Calculated properties

Compound, System, Method, Remark, BE(C 1s) relative to E_vac of the surface prior to adsorption (single-line experimental calibration) [eV]
amorphous Ta2O5 surface with OH at an areal density of 4.7 nm⁻², "C atom (in C9H21O3Ti; bonded to 3 H and C; one of 6 alike) of the adsorbed product of the step O-H* + Ti(OiPr)4 → O-Ti(OiPr)3* + iPrOH, 0.79 nm⁻² coverage", PBEsol ΔSCF on r2SCAN+rVV10 geometries, "its lab check passed, but had no case like this; one small patch, and a learned potential made the glass; the surface is metastable, as it has a lower form; the product may have lower forms", 289.45